Simulation summary

O vacancy in the vicinity of the a-In₃GaZn₂O₈/a-HfO₂ interface, at a depth of 2.9 Å in amorphous In₃GaZn₂O₈ from interface 1, with 2 Ga and 2 In nearest neighbors by TASK (remark: one site in one model; shallow levels aren't counted; includes a wider rearrangement of the stack; a lower structure may be missing) => preferred charge state for a Fermi level at the valence band top of amorphous In₃GaZn₂O₈ 2 e, thermodynamically stable charge state for EF at the a-In₃GaZn₂O₈ CBM 0.00 e